DFT results

compound; system; theory; remark; vertical transition energy for radiative electron capture, initial charge state +3 [eV]; vertical defect-to-conduction-band transition energy, initial charge +2 [eV]
monoclinic hafnium(IV) oxide; molybdenum at an interstitial site, net spin 1 μB at charge +3 and 2 μB at charge +2, in a metastable form at charge +2; HSE; "a lower electronic state was found; such energies were too low in their lab check"; 1.16; 4.04